DFT results

HSE06 run on HgCdS₂ (P3m1, no. 156), temperature: 300 finished: lattice contribution to the thermal conductivity at 300 K, maximum over all directions (Boltzmann transport, HSE06) = 3.65 W m-1 K-1, average lattice thermal conductivity without isotope scattering at 300 K from the Boltzmann transport equation using HSE06 = 3.34 W m-1 K-1, four-phonon scattering fraction for heat-carrying phonons at 300 K (BTE, HSE06) = 33.0 %, phonon mean free path at 50% cumulative lattice thermal conductivity at 300 K (BTE, HSE06) = 34.3 nm, κph(300 K) along a from HSE06 Boltzmann transport calculations = 3.65 W m-1 K-1, HSE06-BTE κl ∥ b at 300 K = 3.65 W m-1 K-1
Meep, on r2SCAN run on Au₄Cd₁₀As (R3̄m, no. 166) finished: wire-grid PER at 193 nm = 2.6 dB, transmittance of the wire-grid polariser at a wavelength of 193 nm = 16 %
r2SCAN run on θ-alumina finished: density ρ = 3.62 g/cm^3, decomposition energy ΔEd (compound minus competing phases) = 21 meV/atom, atomisation energy per atom = 6.43 eV atom⁻¹ [measured: density 3.6 g/cm³ (θ, approximate value); Al2O3 (phase not stated): cohesive energy 3081.9 kJ/mol (atomization enthalpy from thermochemical formation enthalpies)]
PBEsol run on (201) cubic rhodium silicide surface (P2₁3, no. 198) finished: E_vac − EF = 4.94 eV
isotropic Eliashberg theory in r2SCAN run on Sc₄S₃ (Cmmm, no. 65) finished: isotropic Eliashberg Tc (r2SCAN, SOC-corrected where applicable) = 0.1 K
Boltzmann equation in r2SCAN run on ZnBe2Te3 (Cc) finished: relative coherence contribution to the lattice thermal conductivity at 300 K (BTE, r2SCAN) = 0.59 %, lattice thermal conductivity anisotropy ratio κ_max/κ_min at 300 K (BTE, r2SCAN) = 1.16, κ_lat along the lowest-conductivity axis (T = 300 K, r²SCAN) = 16.0 W m-1 K-1, r2SCAN Boltzmann-equation mean phonon linewidth relative to frequency at 300 K = 0.53 %, κl,avg (300 K, phonon BTE, r2SCAN) = 17.45 W m-1 K-1
r2SCAN+rVV10 run on Ca3LaIn4 (R-3m) finished: formation energy = -0.60 eV atom⁻¹
r2SCAN+rVV10 run on Ac₃SnSe₂ (P3̄m1, no. 164) finished: a* − b* = -1.2
r2SCAN run on SrCaCd₂O₄ (R3̄m, no. 166) finished: total magnetic moment per atom = 0.00 Bohr magnetons per atom
r2SCANh run on Ca₂YNbO₆ (P2₁/c, no. 14) finished: total magnetic moment per atom = 0.00 Bohr magnetons per atom
HSEsol run on ZnAlPS (R3m) finished: calculated band gap Eg = 2.49 eV
HSE06 run on chalcopyrite lithium gallium telluride finished: calculated band gap Eg = 2.50 eV [measured: band gap 2.31 eV (chalcopyrite)]
HSE06 run on MgHg₂ZnSe₄ (I4̄, no. 82), temperature: 300 finished: phonon thermal conductivity along c at 300 K from Boltzmann transport calculations with the HSE06 hybrid functional = 1.36 W m-1 K-1
r2SCAN run on La₂Pt₄Cu₃ (Cmce, no. 64) finished: average volume per atom = 18.0 Å³/atom
r2SCAN+U+rVV10 run on MnInBr₃ (Pnma, no. 62) finished: density ρ = 4.81 g/cm^3, decomposition energy ΔEd (compound minus competing phases) = -2 meV/atom
r2SCAN+rVV10, with independent particles run on SrPd2Sn4 (Cmcm) finished: 365 nm k value of the film = 2.76, film RI at 365 nm = 2.04
r2SCAN with the coupling to phonons run on Sr₂CaGe₂N₂ (P2₁/m, no. 11) finished: electronic heat capacity coefficient γel (r2SCAN functional) = 2.79 mJ/(mol K²)
r2SCAN run on Zr₄GeSb₇ (Pm, no. 6) finished: bulk modulus B = 93 GPa
HSE06 run on Ba₅As₃O (I4/mcm, no. 140) finished: calculated lowest direct bandgap = 0.86 eV
r2SCAN+rVV10 run on Mg₂Pb₂AsP₃ (C2, no. 5) finished: largest principal value of the r2SCAN BTE lattice thermal conductivity tensor at 300 K = 9.19 W m-1 K-1
Boltzmann equation in r2SCAN run on AgZnInTe3 (I-42d), temperature: 300 finished: r2SCAN direction-averaged lattice thermal conductivity κL at 300 K = 2.2 W m-1 K-1, lowest directional κL at 300 K (r2SCAN, phonon BTE) = 1.94 W m-1 K-1, lattice thermal conductivity anisotropy ratio κ_max/κ_min at 300 K (BTE, r2SCAN) = 1.23, r2SCAN Boltzmann-equation mean phonon linewidth relative to frequency at 300 K = 2.52 %, relative coherence contribution to the lattice thermal conductivity at 300 K (BTE, r2SCAN) = 6.29 %
r2SCAN run on Fe6Ga (C2/m) finished: density ρ = 8.06 g/cm^3, decomposition energy ΔEd (compound minus competing phases) = 1 meV/atom, atomisation energy per atom = 4.48 eV atom⁻¹, total density of states (TDOS) at EF = 0.51 per eV per atom
r2SCAN+rVV10 run on Cs(H₂SeO₃)(HSeO₃) (P1, no. 1) finished: shear modulus = 14 GPa, Young's modulus E = 36 GPa
strained cells' levels (r2SCAN, without spin-orbit coupling) run on BaCu2GeSe4 (P3121) finished: conduction-band deformation potential = 4.8 eV
G0W0@r2SCAN run on CdIn2S4 (Fd-3m), start: r²SCAN finished: lowest direct Eg^QP (G0W0 from r2SCAN) = 2.50 eV, smallest vertical gap minus band gap by single-shot GW on r2SCAN orbitals = 0.14 eV [measured: smallest direct gap 2.62 eV (300 K, absorption)]
HSE06, on the structure from r2SCAN+rVV10 run on gittinsite (CaZrSi₂O₇) finished: optical dielectric constant ε∞ calculated with HSE06 = 3.05
r2SCAN+rVV10 run on (100) rock-salt tin telluride surface (Fm3̄m, no. 225) finished: surface energy σ = 0.35 J m⁻²
r2SCAN+rVV10 run on MgIn₂Bi (P4/mmm, no. 123) finished: total magnetic moment per atom = 0.00 Bohr magnetons per atom
r2SCAN run on Sc6In2O (Fm-3m) finished: density ρ = 4.73 g/cm^3, decomposition energy ΔEd (compound minus competing phases) = 24 meV/atom, atomisation energy per atom = 4.58 eV atom⁻¹, total density of states (TDOS) at EF = 0.72 per eV per atom
r2SCAN run on CaTb₂S₄ (Fd3̄m, no. 227) (remark: 4f moments left out) finished: total magnetic moment per atom = 0.00 Bohr magnetons per atom
a learned potential, quasi-harmonic to first order, on a structure that the potential relaxed and DFT didn't run on Zn₂VO₄ (Imma, no. 74) finished: axial thermal expansivity (1/c)(dc/dT) at 300 K from an ML potential = 13.2 10⁻⁶/K
r2SCAN run on (101̄0) Nb₃O surface (R3̄c, no. 167) finished: E_vac − EF = 3.55 eV